Computed values

boundary diffusion of Pd in hcp Ru along the (10-12)[1-210] symmetric tilt boundary by RPBE (remark: the same calculation in r2SCAN missed its lab check) -> segregation energy from its most stable site in bulk Ru (negative if bound) -0.33 eV
Mn diffusion along the coincidence interface of Ru(0001) with β-Si3N4(0001), matched at 25:3 surface cells, rotated by 30°, Si3N4 strained by 2.6% and 2.6% by RPBE (remark: the same calculation in r2SCAN missed its lab check; an idealized interface) -> segregation energy from its most stable site in bulk Ru (negative if bound) -0.55 eV